Computed values

At the RPBE on r²SCAN geometries level, Nb impurity in hafnium diboride (P6/mmm, #191) (rich limits from the elemental reference phases or the onset of spontaneous vacancy formation, neglecting secondary compound phases) (remark: the same calculation in r2SCAN missed its lab check; may not be converged with the cell's size; this route is in doubt) shows an activation energy for Hf-vacancy-mediated diffusion at equilibrium under Hf-rich conditions, referenced to the most stable site of 10.82 eV and an activation energy for Hf-vacancy-mediated diffusion at equilibrium under B-rich conditions, referenced to the most stable site of 7.88 eV.